ordered Sn$_{0.25}$Ge$_{0.25}$Si$_{0.5}$O$_{2}$ [#1] / LAK (remark: doubtful: it includes the strain energy of another functional's geometry) / mixing energy relative to GeSiO$_{4}$ and SnSiO$_{4}$ in the Pc structure -1.631 meV atom⁻¹